First-principles data

HSE06 gives the B<sub>Ga</sub>–Be<sub>Ga</sub> pair in hexagonal GaN (charge 0, spin 1/2, about Cs symmetry, nucleus: Ga with 4 N at 1.92 to 2.01 Å, 2.01 Å from the atom with the most spin, mean of 2 alike) (remark: the isotropic part lacks core polarization) a ⁶⁹Ga A-tensor eigenvalue of least magnitude of -87.3 MHz, an intermediate-magnitude principal value of the ⁶⁹Ga hyperfine tensor of -89.2 MHz and a ⁶⁹Ga A-tensor eigenvalue of largest magnitude of -92.6 MHz.